DFT results

[HSE06 (partly with r2SCAN force constants) + T-matrix and Boltzmann transport] 2H-aluminum nitride, molybdenum interstitial (Mo_i), charge state 0, orientational average (remark: the same calculation in r2SCAN missed its lab check; from a small supercell, whose images affect the defect strongly): critical defect concentration for a 10% drop in κ_L at room temperature = 4e+18 cm^-3, critical defect concentration for a 50% drop in κ_L at room temperature = 4.7e+19 cm^-3
[PBEsol (partly with r2SCAN force constants) + T-matrix and Boltzmann transport] cubic gallium(III) arsenide, substitutional molybdenum on the gallium site (MoGa), charge state +1, 2 unpaired electrons, free-carrier scattering neglected (remark: the same calculation in r2SCAN missed its lab check on dopants that give free carriers; the defect's scattering is probably a little low; leaves out scattering by the defect's spin or reorientation; from a small supercell, whose images affect the defect strongly): critical defect concentration for a 10% drop in κ_L at room temperature = 2.2e+19 cm^-3, critical defect concentration for a 50% drop in κ_L at room temperature = 3.5e+20 cm^-3
[HSE06 (partly with r2SCAN force constants) + T-matrix and Boltzmann transport] C in Fd-3m, Sb on C's site, charge +1, no free-carrier scattering (remark: the same calculation in r2SCAN missed its lab check on dopants that give free carriers; from a small supercell, whose images affect the defect strongly): critical defect concentration for a 10% drop in κ_L at room temperature = 1e+18 cm^-3, critical defect concentration for a 50% drop in κ_L at room temperature = 1.6e+19 cm^-3
[HSE06 (partly with r2SCAN force constants) + T-matrix and Boltzmann transport] zinc-blende aluminium phosphide in F-43m, no. 216, substitutional copper on the aluminum site (CuAl), charge state -2, free-carrier scattering neglected (remark: the same calculation in r2SCAN missed its lab check on dopants that give free carriers; the defect's scattering is probably a little low): critical defect concentration for a 10% drop in κ_L at room temperature = 5e+18 cm^-3, critical defect concentration for a 50% drop in κ_L at room temperature = 8.3e+19 cm^-3
[r2SCAN + T-matrix and Boltzmann transport] alpha-Ga2O3 in R-3c, Zr on Ga's site, charge +1, no free-carrier scattering, averaged over directions (remark: this method missed its lab check on dopants that give free carriers; the defect's scattering is probably a little low): critical defect concentration for a 10% drop in κ_L at room temperature = 1.4e+20 cm^-3
[PBEsol (partly with r2SCAN force constants) + T-matrix and Boltzmann transport] c-boron arsenide, substitutional tin on the boron site (SnB), charge state +1, free-carrier scattering neglected (remark: the same calculation in r2SCAN missed its lab check on dopants that give free carriers; from a small supercell, whose images affect the defect strongly): critical defect concentration for a 10% drop in κ_L at room temperature = 6.2e+17 cm^-3, critical defect concentration for a 50% drop in κ_L at room temperature = 6.8e+18 cm^-3
[HSE06 (partly with r2SCAN force constants) + T-matrix and Boltzmann transport] periclase (magnesia), iron interstitial (Fe_i), charge state +2, 4 unpaired electrons, free-carrier scattering neglected (remark: the same calculation in r2SCAN missed its lab check on dopants that give free carriers; the defect's scattering is probably a little low; leaves out scattering by the defect's spin or reorientation): critical defect concentration for a 10% drop in κ_L at room temperature = 1.2e+19 cm^-3, critical defect concentration for a 50% drop in κ_L at room temperature = 1.4e+20 cm^-3
[HSE06 (partly with r2SCAN force constants) + T-matrix and Boltzmann transport] cubic gallium antimonide, substitutional tin on the gallium site (SnGa), charge state +1, free-carrier scattering neglected (remark: the same calculation in r2SCAN missed its lab check on dopants that give free carriers; the defect's scattering is probably a little low): critical defect concentration for a 10% drop in κ_L at room temperature = 3.9e+19 cm^-3, critical defect concentration for a 50% drop in κ_L at room temperature = 6e+20 cm^-3
[r2SCAN + T-matrix and Boltzmann transport] 4H-SiC in P63mc, Ga on C's site, 4H polytype, hexagonal (h) C site, charge +1, 2 unpaired electrons, no free-carrier scattering, averaged over directions (remark: this method missed its lab check on dopants that give free carriers; the defect's scattering is probably a little low; leaves out scattering by the defect's spin or reorientation): critical defect concentration for a 10% drop in κ_L at room temperature = 1.1e+18 cm^-3, critical defect concentration for a 50% drop in κ_L at room temperature = 2.7e+19 cm^-3
[PBEsol (partly with r2SCAN force constants) + T-matrix and Boltzmann transport] bixbyite indium(III) oxide, substitutional lanthanum on the indium site (LaIn), In site with C2 symmetry, neutral charge state (remark: the same calculation in r2SCAN missed its lab check): critical defect concentration for a 10% drop in κ_L at room temperature = 8.5e+19 cm^-3
[PBEsol (partly with r2SCAN force constants) + T-matrix and Boltzmann transport] alpha-aluminum oxide in R-3c, no. 167, lithium interstitial (Li_i), direction-averaged, defect charge +1, carrier-phonon scattering not included (remark: the same calculation in r2SCAN missed its lab check on dopants that give free carriers; the defect's scattering is probably a little low): critical defect concentration for a 10% drop in κ_L at room temperature = 1.4e+20 cm^-3
[r2SCAN + T-matrix and Boltzmann transport] zinc-blende GeSi in F-43m, V on Ge's site, ordered model, charge -1, 2 unpaired electrons, no free-carrier scattering (remark: this method missed its lab check on dopants that give free carriers; leaves out scattering by the defect's spin or reorientation; the real, disordered material conducts heat much less well): critical defect concentration for a 10% drop in κ_L at room temperature = 4.8e+18 cm^-3, critical defect concentration for a 50% drop in κ_L at room temperature = 6.6e+19 cm^-3
[HSE06 (partly with r2SCAN force constants) + T-matrix and Boltzmann transport] zinc-blende aluminum arsenide, As vacancy, charge state +1, free-carrier scattering neglected (remark: the same calculation in r2SCAN missed its lab check on dopants that give free carriers; the defect's scattering is probably a little low; a lower structure may have been missed; this charge state may not be the stable one; rough, as an atom is too loosely held to be harmonic): critical defect concentration for a 10% drop in κ_L at room temperature = 1e+18 cm^-3, critical defect concentration for a 50% drop in κ_L at room temperature = 1.7e+19 cm^-3
[PBEsol (partly with r2SCAN force constants) + T-matrix and Boltzmann transport] alpha-beryllia, substitutional carbon on the beryllium site (CBe), orientationally averaged, -4 charge state, C displaced on relaxation into an interstitial–vacancy-like pair, without phonon–carrier scattering (remark: the same calculation in r2SCAN missed its lab check on dopants that give free carriers; the defect's scattering is probably a little low): critical defect concentration for a 10% drop in κ_L at room temperature = 2.7e+18 cm^-3, critical defect concentration for a 50% drop in κ_L at room temperature = 2.8e+19 cm^-3
[HSE06 (partly with r2SCAN force constants) + T-matrix and Boltzmann transport] diamond cubic Si in Fd-3m, interstitial Mg, charge +2, no free-carrier scattering (remark: the same calculation in r2SCAN missed its lab check on dopants that give free carriers): critical defect concentration for a 10% drop in κ_L at room temperature = 1.9e+19 cm^-3, critical defect concentration for a 50% drop in κ_L at room temperature = 3.6e+20 cm^-3
[HSE06 (partly with r2SCAN force constants) + T-matrix and Boltzmann transport] monoclinic hafnia in P2_1/c, no. 14, substitutional vanadium on the hafnium site, direction-averaged, defect charge +1, carrier-phonon scattering not included (remark: the same calculation in r2SCAN missed its lab check on dopants that give free carriers; the defect's scattering is probably a little low; the host's anharmonic force constants fit less well than usual): critical defect concentration for a 10% drop in κ_L at room temperature = 2.6e+19 cm^-3, critical defect concentration for a 50% drop in κ_L at room temperature = 4.1e+20 cm^-3
[r2SCAN + T-matrix and Boltzmann transport] cassiterite (stannic oxide), substitutional phosphorus on the oxygen site (PO), orientationally averaged, +5 charge state, P displaced on relaxation into an interstitial–vacancy-like pair, without phonon–carrier scattering (remark: this method missed its lab check on dopants that give free carriers; the defect's scattering is probably a little low; its structure depends on the supercell's size): critical defect concentration for a 10% drop in κ_L at room temperature = 4.1e+18 cm^-3, critical defect concentration for a 50% drop in κ_L at room temperature = 5.5e+19 cm^-3
[HSE06 (partly with r2SCAN force constants) + T-matrix and Boltzmann transport] indium gallium zinc oxide (ZnInGaO4) in R3m, no. 160, substitutional tantalum on the indium site (TaIn), ordered host, defect charge +2, carrier scattering of phonons omitted, direction-averaged (remark: the same calculation in r2SCAN missed its lab check on dopants that give free carriers; the defect's scattering is probably a little low; the real, disordered material conducts heat much less well): critical defect concentration for a 10% drop in κ_L at room temperature = 3.4e+19 cm^-3, critical defect concentration for a 50% drop in κ_L at room temperature = 8.7e+20 cm^-3
[r2SCAN + T-matrix and Boltzmann transport] zinc-blende boron phosphide in F-43m, no. 216, substitutional lanthanum on the boron site (LaB), charge state 0, optimized geometry with off-center La (remark: this method missed its lab check; rough, as an atom is too loosely held to be harmonic): critical defect concentration for a 10% drop in κ_L at room temperature = 1.3e+18 cm^-3, critical defect concentration for a 50% drop in κ_L at room temperature = 1.8e+19 cm^-3
[PBEsol (partly with r2SCAN force constants) + T-matrix and Boltzmann transport] zinc-blende gallium(III) phosphide, copper interstitial (Cu_i), charge state +1, free-carrier scattering neglected (remark: the same calculation in r2SCAN missed its lab check on dopants that give free carriers; the defect's scattering is probably a little low; may not be converged in the phonon mesh): critical defect concentration for a 10% drop in κ_L at room temperature = 1.1e+18 cm^-3, critical defect concentration for a 50% drop in κ_L at room temperature = 3.2e+19 cm^-3
[PBEsol (partly with r2SCAN force constants) + T-matrix and Boltzmann transport] diamond-cubic germanium, lithium substitutional (LiGe), q = -3, Li displaced from the lattice site on relaxation, similar to a vacancy–interstitial complex, without phonon–carrier scattering (remark: the same calculation in r2SCAN missed its lab check on dopants that give free carriers; rough, as its electronic state depends on the k-points; the host's gap nearly or wholly closes in this functional; rough, as a distortion around the defect is nearly unstable; the force constants are rough; sensitive to a small gap between the defect's levels): critical defect concentration for a 10% drop in κ_L at room temperature = 2.9e+18 cm^-3, critical defect concentration for a 50% drop in κ_L at room temperature = 4.4e+19 cm^-3
[PBEsol (partly with r2SCAN force constants) + T-matrix and Boltzmann transport] ZnTe in F-43m, Cd on Zn's site, neutral (remark: the same calculation in r2SCAN missed its lab check; a lower structure may have been missed; this charge state may not be the stable one): critical defect concentration for a 10% drop in κ_L at room temperature = 2.8e+19 cm^-3, critical defect concentration for a 50% drop in κ_L at room temperature = 4.9e+20 cm^-3
[HSE06 (partly with r2SCAN force constants) + T-matrix and Boltzmann transport] β-silicon nitride in P6_3/m, no. 176, substitutional antimony on the silicon site (SbSi), orientationally averaged, -1 charge state, Sb displaced on relaxation into an interstitial–vacancy-like pair, without phonon–carrier scattering (remark: the same calculation in r2SCAN missed its lab check on dopants that give free carriers; the defect's scattering is probably a little low; this method makes the pure crystal's conductivity far too high; a defect's relative effect may be much too large): critical defect concentration for a 10% drop in κ_L at room temperature = 2.4e+18 cm^-3, critical defect concentration for a 50% drop in κ_L at room temperature = 3.4e+19 cm^-3
[HSE06 (partly with r2SCAN force constants) + T-matrix and Boltzmann transport] rutile germania in P4_2/mnm, no. 136, substitutional fluorine on the oxygen site (FO), direction-averaged, defect charge +1, carrier-phonon scattering not included (remark: the same calculation in r2SCAN missed its lab check on dopants that give free carriers; the defect's scattering is probably a little low): critical defect concentration for a 10% drop in κ_L at room temperature = 1.2e+20 cm^-3
[HSE06 (partly with r2SCAN force constants) + T-matrix and Boltzmann transport] wurtzite zinc(II) oxide in P6_3mc, no. 186, substitutional bismuth on the zinc site (BiZn), direction-averaged, defect charge +1, carrier-phonon scattering not included (remark: the same calculation in r2SCAN missed its lab check on dopants that give free carriers; the defect's scattering is probably a little low): critical defect concentration for a 10% drop in κ_L at room temperature = 3e+18 cm^-3, critical defect concentration for a 50% drop in κ_L at room temperature = 7.6e+19 cm^-3